Within PBEsol, BaSrBiF (P4/nmm) is found to have a hole mass (harmonic mean over directions) of 0.562 m_e, a shear modulus (Hill average) of 12.47 GPa, a Young's modulus (Hill average) of 32.72 GPa, an elastic constant C11 of 44.07 GPa and an elastic constant C12 of 20.83 GPa.

Within MACE-MPA-0 (machine-learned potential), LaYPdCu (Amm2) is found to have a lowest optical phonon at the zone centre (negative if imaginary) of 76.27 cm⁻¹.

Sr$_4$Ti$_3$O$_{10}$ (I4/mmm) (biaxially strained by +1% in the (001) plane) was studied in r2SCAN+D3(BJ) (remark: without LO-TO splitting), where its top optical phonon equals 760 cm-1.

Within PBEsol, Ge2Si3C3 (P3m1) (+3% shear strain between [11-20] and [1-100]) is found to have a lowest optical phonon at the zone centre (negative if imaginary) of 44.07 cm⁻¹.

La$_2$PtMgN (P4/mmm) was studied in PET-OMat-S (machine-learned potential), where its bulk modulus equals 81 GPa.

TaRh$_2$ (Cmmm) was studied in PET-OMat-S (machine-learned potential), where its volume equals 15.2 Å³/atom.

Sc3Zr2TiCo6 (Cmmm) (-2.4% biaxial strain in the (001) plane) was studied in r2SCAN (remark: doubtful: two programs disagree under PBEsol), where its net moment equals 0.29 μB/atom.

Zn2GeSeS3 (Cm) was studied in r2SCAN, where its mean electron mass equals 0.29 m_e.

Nb$_2$PtAu (P4/mmm) (at the lattice parameters of Nb$_2$PtNi) was studied in PBEsol, where its phonon-limited resistivity at 300 K equals 8.8 μΩ cm.

Within LDA, Ge3SeTe2 (P3m1) is found to have an energy of formation of -0.12 eV/atom.

Within PET-MAD-S 1.6 (machine-learned potential), Ra$_2$CdSeO$_6$ (Fm$\bar{3}$m) is found to have a volume of 14.3 Å³/atom.

Within r2SCAN, MgNi$_3$B (Pm$\bar{3}$m) is found to have a calculated band gap of 0.00 eV.

Mg$_5$Si (P$\bar{6}$2m) was studied in PBEsol (remark: doubtful), where its density of states within about 0.2 eV of the Fermi level equals 0.396 states/eV per atom.

Within LDA, PdB (Cmcm) is found to have a volume of 10.0 Å³/atom.

AgCd2AlTe4 (I-42m) (at 1.5 GPa) was studied in HSEsol, where its volume equals 30.9 Å³/atom.

Within PBEsol, Mg2Zn3SSe4 (R3m) is found to have a mean electron mass of 0.13 m_e.